Simulation summary

compound	space group	system	method	bulk modulus B [GPa]
EuCo4P3	P4/mmm	on the lattice of EuCu4P3	SevenNet-0 (machine-learned potential)	30